Computed values

Task: estimate the derived from HSE06, and from the study of doping limits (r²SCAN+rVV10, against HSE06's band edges) result for tetragonal Al$_{3}$InSe$_{8}$Zn$_{2}$ (space group P-4).
Answer: energy span from the hole-doping limit to the electron-doping limit 1.31 eV

Q: What does derived from HSE06, and from the study of doping limits (r²SCAN, against HSE06's band edges) give for orthorhombic HfHgS$_{6}$Sc$_{2}$ (space group Imma)?
A: The energy span from the hole-doping limit to the electron-doping limit is 0.41 eV.

Q: What does derived from HSE06, and from the study of doping limits (r²SCAN, against HSE06's band edges) give for AgZnGaS3 (space group C2221)?
A: The energy span from the hole-doping limit to the electron-doping limit is 1.25 eV.

Q: What does derived from HSE06, and from the study of doping limits (r²SCAN, against HSE06's band edges) give for Ca2La2NiO7 (space group C2)?
A: The energy span from the hole-doping limit to the electron-doping limit is 0.74 eV.

Task: estimate the derived from HSE06, and from the study of doping limits (r²SCAN+rVV10, against HSE06's band edges) result for tetragonal CuInMg$_{2}$Te$_{4}$ (space group I-4).
Answer: energy span from the hole-doping limit to the electron-doping limit 0.72 eV

Q: What does derived from HSE06, and from the study of doping limits (r²SCAN+rVV10, against HSE06's band edges) give for orthorhombic LaSbSe$_{4}$Sr (space group Pnma)?
A: The energy span from the hole-doping limit to the electron-doping limit is 0.29 eV.

Q: What does derived from HSE06, and from the study of doping limits (r²SCAN+rVV10, against HSE06's band edges) give for monoclinic Li$_{6}$Se$_{8}$Si$_{3}$Te$_{2}$Zn (space group C2)?
A: The energy span from the hole-doping limit to the electron-doping limit is 0.58 eV.

Q: What does derived from HSE06, and from the study of doping limits (r²SCAN, against HSE06's band edges) give for monoclinic Al$_{2}$C$_{35}$OSi$_{34}$ (space group Pm)?
A: The energy span from the hole-doping limit to the electron-doping limit is 0.72 eV.